Calculated properties

LDA run on MnPtS4 (space group P2/m) finished: ΔH_f = -0.63 eV/atom
TPSS run on Ga2In3As5 (space group R3m) (remark: doubtful: it includes the strain energy of another functional's geometry) finished: ΔH_f = -0.23 eV/atom
PBE run on AlNiZr (space group P-62m) finished: ΔH_f = -0.66 eV/atom
SevenNet-0 (machine-learned potential) run on Zn2PCl (space group P-4m2) finished: ΔH_f = -0.27 eV/atom
PBEsol run on In2Al4N3As3 (space group Cm) finished: ΔH_f = -0.45 eV/atom
r2SCAN run on TiCaBaO4 (space group I4mm) finished: ΔH_f = -3.27 eV/atom
r2SCAN run on GaSc2N3 (space group C2/m) (remark: doubtful: it includes the strain energy of another functional's geometry) finished: ΔH_f = -1.50 eV/atom
PBE run on HgZnS2 (space group P3m1) finished: ΔH_f = -0.42 eV/atom
LDA run on BiSe (bismuth monoselenide) (space group P2_1/c) finished: ΔH_f = -0.13 eV/atom; vs experiment: BiSe (P-3m1): formation enthalpy -44 kJ/mol (298.15 K, solution calorimetry)
PBEsol run on Mg3S2Se (space group P3m1) finished: ΔH_f = -1.34 eV/atom
PBEsol run on Al2GaIn3Sb6 (space group P-4m2) finished: ΔH_f = -0.08 eV/atom
PET-MAD-S 1.6 (machine-learned potential) run on Be2Cd4SeTe5 (space group Pmm2) finished: ΔH_f = -0.54 eV/atom